compound & method & log10 of the forward rate coefficient in s⁻¹ at 200 °C & log10 of the forward rate coefficient in s⁻¹ at 300 °C & log10 of the forward rate coefficient in s⁻¹ at 400 °C \\
\hline
reaction Hf(NH2)Cp2Cl* → Hf(NH2)Cp2* + Cl* on Hf/N-terminated HfN(100) & harmonic transition-state theory on RPBE//rev-vdW-DF2 & 9.6 & 10.1 & 10.4 \\